Simulation summary

| Formula | Case | Theory | Remark | Result |
|---|---|---|---|---|
| amorphous InGaZnO4 of low density (4.75 g/cm³) | O atom (bonded to 2 Ga and 1 Zn; 3.36 Å from the defect) at interstitial H (charge -1; as a hydroxyl; nearest metals Ga at 2.3 Å, Zn at 2.4 Å, In at 2.6 Å, Zn at 2.9 Å and In at 3.0 Å) | HSE06 on r2SCAN geometries | such values missed their lab check; a learned potential made the glass; metals trap two of the electrons, and in HSE06 such forms are almost never as stable as charge +1 | ¹⁷O C_Q 4.51 MHz |
| gas-phase dissociative electron attachment e⁻ + MoCl5(SMe2) → MoCl5⁻ + Me2S | - | ωB97M-V//ωB97X-D3(BJ) | not checked against measurements; far from the other functionals | thermochemical threshold Eth(0 K) -3.56 eV |
| aqueous reaction in which the HO₂⁻ anion oxidizes the germanium–silicon bond of the SiGe model cluster GeF₃-SiH₃ | 3 further explicit waters, etchant at 1 mol/L, multistep oxidation | LC-ωPBE-D3(BJ)/SMD//B3LYP-D4 | this method missed its lab check; the change with temperature is unreliable; ωB97M-V's barriers for Ge and SiGe are far above those from measured etch rates | base-10 logarithm of the per-bond Eyring rate in s⁻¹ at 80 °C and an etchant concentration of 1 mol L⁻¹ -0.4 |
| F⁻-mediated Ge–Ge scission of GeH(SiH₃)₂-GeH₃ (a cluster representing SiGe) in aqueous medium | 3 further explicit waters, etchant at 1 mol/L, direct path with no adduct | ωB97M-V/C-PCM//B3LYP-D4 | this method missed its lab check; ωB97M-V's barriers for Ge and SiGe are far above those from measured etch rates | activation free energy at 25 °C (largest rise from the reactants or any earlier minimum) 156.5 kJ/mol; base-10 logarithm of the per-bond Eyring rate in s⁻¹ at 25 °C and an etchant concentration of 1 mol L⁻¹ -14.6 |
| clean Ru(0001) | reaction Ru(EtCp)(NC4H4) → Ru(EtCp)* + NC4H4* (Ru(EtCp)(NC4H4) = (ethylcyclopentadienyl)(pyrrolyl)ruthenium) at a full inhibitor layer of aniline (bound by aniline → C6H6N* + ½ H2; 1.9 per nm²), less one molecule per cell,, 1.57 nm² cell, gas at 10 Pa | transition-state theory on r2SCAN+rVV10 | not checked against measurements; the product can fall back, so it assumes a further step that takes 1 s; with estimated vibrations | log10 of net reaction events per site per second at 150 °C, disregarding competing reactions -7.6; log10 of net reaction events per site per second at 250 °C, disregarding competing reactions -6.0; log10 of net reaction events per site per second at 350 °C, disregarding competing reactions -4.9 |
| hydroxylated monoclinic HfO₂ (1̄11) facet with 2.3 terminal OH and 2.3 μ-OH groups per nm² | C atom (in C5H5Ru; bonded to H, 2 C and Ru; one of 5 alike) of the adsorbed product of the step O-H* + RuCp2 → O-Ru(C5H5)* + CpH, coverage 0.76 per nm² | PBEsol ΔSCF on r2SCAN+rVV10 geometries | not checked against measurements; the product may have lower forms | core-level C 1s binding-energy shift (relative to C bonded to H, 2 C and Ru in gaseous RuCp2) -0.16 eV |
| GaN in the flat-layer P6_3/mmc-type hexagonal structure (planarity imposed), with Zn on 25% and Zr on 25% of cation sites | stress-free, one quasi-random Ga24Zn12Zr12N48 cell | r²SCAN | not checked against measurements | cell length a 3.450 Å; c-axis length 4.716 Å |
| zincblende Al₀.₆₇Sc₀.₃₃N with 8.33% Y cation substitution | stress-free, one quasi-random Al28Sc16Y4N48 cell | r2SCAN+rVV10 | - | volume/cation 24.36 Å³ |
| CH₃* on Rh(111) at an acac precoverage of 1.9 nm⁻² | 1.57 nm² cell, acac: acetylacetonate | optB88-vdW//rev-vdW-DF2 | the same calculation in rev-vdW-DF2 missed its lab check on clean surfaces; the clean surface's cell may differ in width | ΔE_ads relative to the clean surface (positive = weaker adsorption) -0.11 eV |
| gas-phase conversion of MoO₂Cl₂ to MoO₂(OOH)Cl via protonolysis by H₂O₂ with release of HCl | - | ωB97X-D3(BJ) | - | bond length r(Mo–Cl) (reactant 1, reacting bond) 2.24 Å; Mayer bond order of the reacting Mo-Cl bond in the first reactant 1.00; Hirshfeld partial charge on the Mo atom of the first reactant 0.89 e; separation between the H and O atoms of the second reactant's reacting bond 0.97 Å; Mayer bond order of the second reactant's reacting hydrogen–oxygen bond 0.98 |
| elementary step Al(CH₃)₂BrCl* → Al(CH₃)BrCl* + CH₃* on Al-terminated γ-phase TiAl(110) | - | harmonic transition-state theory on optB88-vdW//rev-vdW-DF2 | the same calculation in rev-vdW-DF2 missed its lab check on barriers; a lower path, on which other bonds change too, may exist | log10 of the forward rate constant in s⁻¹ at 200 °C 1.1; log10 of the forward rate constant in s⁻¹ at 300 °C 3.2; log10 of the forward rate constant in s⁻¹ at 400 °C 4.6; 300 °C reverse rate constant per site at unit coverages, log10(k/s⁻¹) 1.7 |
| amorphous SiO₂ with 4.1 OH/nm² | reaction O-[C4H12NSi]* + Hf(MeCp)2Me(OMe) → O-Hf(MeCp)2(OMe)* + [C4H12NSi]Me (Hf(MeCp)2Me(OMe) = methoxo(methyl)bis(methylcyclopentadienyl)hafnium) at a full inhibitor layer of bis(dimethylamino)dimethylsilane (bound by SiMe2(NMe2)2 + H* → SiC4H12N* + C2H7N; 2.1 per nm²), 1.45 nm² cell, gas at 10 Pa | transition-state theory on ωB97M-V//r2SCAN+rVV10 | not checked against measurements; a higher saddle may lie on the way; an unconfirmed saddle; one patch of a glass that a learned potential made; the slab has a lower form; with estimated vibrations | lg(k/s⁻¹) for the reaction starting from the adsorbed state, 250 °C -14.2 |
| one Pb atom on defect-free freestanding single-layer 1H-NbS₂ | at the transition state for passing through | rev-vdW-DF2 | - | sheet distortion energy (E_dist) 5.70 eV |
| amorphous In-Ga-Zn-O (In:Ga:Zn = 10:1:1) | O atom (bonded to 3 In and 1 Zn; 2.75 Å from the defect) at an O vacancy (charge +2; the missing O was bonded to 2 In and 1 Ga; nearest metals In at 2.0 Å, In at 2.2 Å, Ga at 2.3 Å, In at 3.6 Å and Zn at 3.8 Å) | r²SCAN | not checked against measurements; a learned potential made the glass; includes a lasting rearrangement of the glass; without the cell's charged background, about 0.2 eV higher per unit of positive charge; with the core hole its sign may differ | initial-state contribution to the O 1s binding energy shift from the average over O atoms in the defect-free film 0.35 eV; initial-state O 1s core-level binding energy shift relative to the same atom in the defect-free structure 0.12 eV |
| Si-Si bond cleavage in Si(SiH₃)₂(OH)-SiH₃ (a cluster model of silicon) by F⁻ in aqueous solution | 6 further explicit waters, etchant at 1 mol/L, associative path | LC-ωPBE-D3(BJ)/SMD//B3LYP-D4 | this method missed its lab check; in ωB97M-V/SMD it lies below a neighboring minimum, so is no barrier from that side | ΔG‡ for H transfer via TS3 measured from the separated reactants at 25 °C 69.8 kJ/mol |
| clean RuAl(110) surface | C atom (in CO; bonded to O, and to 2 Ru of the surface) of reacted tricarbonyl(2,3-dimethylbutadiene)ruthenium (split into C8H10O2Ru (on Al and Ru) and CO (on Ru)), coverage 1.00 per nm² | r2SCAN ΔSCF on r2SCAN+rVV10 geometries | its lab check passed, but had no case like this; other products may be lower | EB(C 1s) (EF = 0, calibrated to one experimental line) 285.43 eV |